r2SCAN ΔSCF on r2SCAN+rVV10 geometries gives a C atom (bonded to 3 H and Al; one of 3 alike) of intact adsorbed AlMe3 on amorphous SiO₂ surface with Si-CH₃ species at an areal density of 4.1 nm⁻² (surface concentration Γ = 0.69 nm⁻²) (remark: not checked against measurements; one small patch, and a learned potential made the glass; at best metastable, as a reacted form is lower) a core-level C 1s binding-energy shift (relative to C bonded to 3 H and Al in gaseous AlMe3) of -1.84 eV, an initial-state part of the C 1s shift (relative to C bonded to 3 H and Al in gaseous AlMe3) of -1.07 eV and a final-state (screening) part of the C 1s shift (relative to C bonded to 3 H and Al in gaseous AlMe3) of -0.77 eV.

PBEsol ΔSCF on r2SCAN geometries gives the germanium–vacancy pair (V_C–Ge_C) in diamond (carbon) (charge -2, atom: C with 3 C at 1.51 to 1.53 Å and 1 Ge at 2.00 Å, 2.0 Å from the defect) (remark: such values missed their lab check) a core-level C 1s binding-energy shift (relative to the perfect crystal) of -3.50 eV.

HSE06 ΔSCF on r2SCAN+rVV10 geometries gives a C atom (bonded to 2 H, C and Ga; one of 2 alike) of intact adsorbed GaEt3 on pristine α-Al₂O₃(0001) (surface concentration Γ = 0.73 nm⁻²) (remark: not checked against measurements; at best metastable, as a reacted form is lower) a core-level C 1s binding-energy shift (relative to C bonded to 2 H, C and Ga in gaseous GaEt3) of -0.28 eV.

PBEsol ΔSCF on r2SCAN+rVV10 geometries predicts that a C atom (bonded to 3 H and C; one of 4 alike) of intact adsorbed SiH3(NiPr2) on Mo(110) slab with a p(2×1) array of O adatoms in threefold-coordinated hollows (½ monolayer) (surface concentration Γ = 0.89 nm⁻²) (remark: not checked against measurements; at best metastable, as a reacted form is lower; the hole is probably overscreened in this small cell) has a core-level C 1s binding-energy shift (relative to C bonded to 3 H and C in gaseous SiH3(NiPr2), after adding the adsorbate-free surface's work function) of -0.70 eV.

HSE06 ΔSCF on r2SCAN+rVV10 geometries predicts that a C atom (in C3H7O; bonded to H, O and 2 C) of reacted acetone (turned into C3H7O (with H from the slab, on Si)) on Si(100)-(2×1):H,OH with one of each on every dimer and all OH along the same edge of the row (surface concentration Γ = 0.85 nm⁻²) (remark: not checked against measurements; other products may be lower) has a core-level C 1s binding-energy shift (relative to C bonded to O and 2 C in gaseous acetone) of -3.13 eV.

RPBE ΔSCF on r2SCAN+rVV10 geometries predicts that a C atom (bonded to 2 F, and to 2 Ru of the surface) of intact adsorbed CF2 on adsorbate-free Ru(0001) (surface concentration Γ = 0.99 nm⁻²) (remark: not checked against measurements) has a core-level C 1s binding-energy shift (relative to C bonded to 2 F in gaseous CF2, after adding the adsorbate-free surface's work function) of -6.49 eV.

PBEsol ΔSCF on r2SCAN+rVV10 geometries predicts that a C atom (bonded to 2 H and 2 C; 2.5 Å above the adsorbate-free surface's top heavy atom) of intact adsorbed Ru(EtCp)2 on Ir(111) surface with a 1/4 ML (2×2) oxygen overlayer in fcc hollow sites (surface concentration Γ = 0.98 nm⁻²) (remark: not checked against measurements; partly dissociated, with a bond stretched by over 18%; the hole is probably overscreened in this small cell) has a core-level C 1s binding-energy shift (relative to C bonded to 2 H and 2 C in gaseous Ru(EtCp)2, after adding the adsorbate-free surface's work function) of -0.01 eV.

HSE06 ΔSCF on r2SCAN+rVV10 geometries gives a C atom (in C2H5S; bonded to 2 H, C and S) of the adsorbed product of the step OH* + EtSH → SEt* + H2O on hydroxylated m-HfO₂(1̄11) with terminal and bridging OH coverages of 2.3 and 2.3 nm⁻² (surface concentration Γ = 0.76 nm⁻²) (remark: not checked against measurements; the product may have lower forms) a core-level C 1s binding-energy shift (relative to C bonded to 2 H, C and S in gaseous EtSH) of -1.81 eV.

HSE06 ΔSCF on r2SCAN+rVV10 geometries predicts that a C atom (in C5H7O2; bonded to O and 2 C; one of 2 alike) of reacted acetylacetone (enol) (split into C5H7O2 (on Zr) and H (on O)) on (1̄11)-oriented monoclinic ZrO₂ after surface hydroxylation (4.5 × 10¹⁴ OH/cm² in bridging sites) (surface concentration Γ = 0.75 nm⁻²) (remark: not checked against measurements; other products may be lower; less sure, as electrons probably drifted into a level that the hole pulls down) has a core-level C 1s binding-energy shift (relative to C bonded to O and 2 C in gaseous Hacac, 1.25, 1.43 and 1.50 Å from its heavy neighbours) of -1.13 eV.